First-principles data

With PBE, we obtain for ordered Ga₀.₄Al₀.₆Sb [Cm] (-1.5% biaxial strain in the (001) plane) a directionally averaged hole effective mass (harmonic mean) of 0.107 m0, an elastic strain energy of 4.015 meV atom⁻¹ and a mean in-plane stress σ_∥ (positive = tensile) of -1.409 GPa.
Calculations on ordered Mg₀.₅Cd₀.₅S [R3m] (+1.5% biaxial strain in the (10-10) plane) with HSE06@PBE yield a calculated E_g^dir of 2.763 eV.
With PBEsol, we obtain for FeNiOS [R3m] (remark: doubtful) a magnetic moment per atom of 0.56 μB/atom.
With PBEsol, we obtain for Zr2Ag [I4/mmm] a mean density of states in a window of roughly ±0.2 eV centred on E_F of 0.656 states/eV per atom and a ⟨v_F⟩ of 4.104 10⁵ m/s.
When WSi2 (hexagonal, P6222) is measured, the band gap is 0.4 eV (film, from temperature dependence of resistivity, resistivity versus temperature). With PBE, we obtain for tetragonal tungsten disilicide (-3.6% uniaxial strain along [001], other dimensions held) a calculated band-gap energy of 0.00 eV.
With HSE06@PBE, we obtain for In2BAl3N6 [Cm] a calculated E_g^dir of 2.771 eV.
Experimentally, unstrained PbCl2 (orthorhombic, Pnma) has a band gap of 4.88 eV (298 K). With WC, we obtain for cotunnite (PbCl2) [Pnma] (+2.25% biaxial strain in the (010) plane) a calculated band-gap energy of 3.75 eV.
Calculations on AgF₁₂Mn₃Rb₂ [R-3m] with PBE+U yield an E_form of -2.73 eV/atom.
With HSE06, we obtain for PtSiTi [Pnma] (+1.6% biaxial strain in the (001) plane) a calculated E_g^dir of 0.322 eV.
Calculations on CNa₂Ni₂S [P4mm] (-1% biaxial strain in the (001) plane) with PBEsol yield a lattice strain perpendicular to the (001) planes of 1.262 %.
With SevenNet-0 (machine-learned potential), we obtain for Co₃PdSi₈ [Cmmm] a G_VRH of 10.92 GPa and an aggregate Young's modulus Y (VRH) of 31.98 GPa.
Calculations on MoN₂Sn [R-3m] (at 7.5 GPa) with HSE06 yield a calculated band-gap energy of 0.00 eV.